Computed values

DFT (PBEsol) gives the (110) surface of K2Pd2CoS4 (space group Fmmm) (5.3 Å film) a N(E) within ~0.2 eV of EF of 0.577 states/eV per atom, a spin polarisation near the Fermi level of 1.77 % and a highest spin moment of any atom of 1.370 μ_B.